Calculated properties

| Crystal | Symmetry | System | Theory | Remark | Result |
|---|---|---|---|---|---|
| Mo3Nb2 | No. 139 | - | HSE06 | - | computed VBM–CBM gap 0.0 eV |
| Al2S8Zn5 | No. 119 | - | PET-OMat-S (machine-learned potential) | - | bulk modulus K 57 GPa |
| As4BePbSnZn | No. 82 | - | BEEF-vdW | - | enthalpy of formation -0.1 eV atom⁻¹ |
| SrCaB4C4 | I422 | - | SG4 | - | computed VBM–CBM gap 0.3 eV |
| NiYZr2 | No. 99 | - | HISS+SOC | - | density of states within about 0.2 eV of the Fermi energy 0.478 states/eV per atom; mean Fermi velocity ⟨vF⟩ 4.426 10⁵ m/s |
| CuI2Li4N | No. 71 | - | r2SCAN | - | softest optical mode frequency at q = 0 (negative if unstable) 55.21 cm^-1 |
| AuBa2P | No. 225 | +0.75% equibiaxial strain in (111) | TASK | - | computed minimum vertical band gap 1.776 eV |
| Ba4Mg3ZnGe4 | I-42m | - | PBEsol | - | bulk modulus K 36 GPa |
| ordered InP0.6Sb0.4 | No. 119 | - | M06 | - | computed minimum vertical band gap 0.627 eV |
| CrIr4Ru2Ti | No. 123 | - | r2SCAN | - | cell volume per atom 14 Å^3/atom |
| Pt3Ta4 | No. 191 | in the Ta4Co3 lattice | HSE12s+SOC | doubtful | density of states within about 0.2 eV of the Fermi energy 0.342 states/eV per atom |
| LaSc3Se4O4 | C2 | - | HSE06 | - | direction-averaged hole mass mh (harmonic mean) 0.355 m₀ |
| ordered PbS0.75Se0.25 | No. 123 | - | r2SCAN | - | calculated density 7.608 g/cm^3; mean nearest-neighbour (NN) spacing 2.984 Å; a 4.264 Å; unit-cell edge length c 12.05 Å; average nearest-neighbor distance at the 6-coordinate Pb site 3.014 Å |
| Al4Fe5Si | No. 123 | +3% equibiaxial strain in (110) | PBEsol | - | softest optical mode frequency at q = 0 (negative if unstable) 95.39 cm^-1 |
| Al4Pt | No. 166 | in the NiAl4 lattice | HSE06 | without LO-TO splitting | ω_max(Γ) 426 cm^-1 |
| B2Nb4SnTe | No. 187 | - | PBEsol | - | density of states within about 0.2 eV of the Fermi energy 0.420 states/eV per atom; Voigt–Reuss–Hill shear modulus 91.58 GPa; Young's modulus (Voigt–Reuss–Hill average) 231.0 GPa; single-crystal elastic constant C11 250.8 GPa; single-crystal elastic constant C12 76.64 GPa; single-crystal elastic constant C13 138.2 GPa |
| In3Sc4Te4Y | No. 107 | - | r2SCAN | - | density of states within about 0.4 eV of the Fermi energy 0.820 states/eV per atom; highest Γ-point phonon frequency of the simulation cell 252.9 cm^-1 |
| Ta3Mo5 | P4/mmm | - | PBEsol | - | intrinsic resistivity at 300 K 5 uOhm cm |
| BiInO2Y6 | No. 225 | under uniaxial strain of +1% in the [110] direction, other dimensions fixed | PBEsol | - | density of states within about 0.2 eV of the Fermi energy 0.898 states/eV per atom; strain energy Es 0.891 meV/atom; σ (uniaxial, tension positive) 1.256 GPa |
| Sc3GeS2 | P-3m1 | - | PBEsol | - | cell volume per atom 18 Å^3/atom |
| N2RuTiW2 | No. 44 | - | HSE06 | - | density of states within about 0.2 eV of the Fermi energy 0.198 states/eV per atom |
| BZr | No. 63 | - | r2SCAN | - | density of states within about 0.4 eV of the Fermi energy 0.617 states/eV per atom; highest Γ-point phonon frequency of the simulation cell 608.1 cm^-1 |
| Br3ClOTlV | No. 1 | - | r2SCAN+rVV10 | - | enthalpy of formation -1.4 eV atom⁻¹ |
| Li2CdF6 | Fm-3m | - | PET-MAD-S 1.6 (machine-learned potential) | - | cell volume per atom 13 Å^3/atom |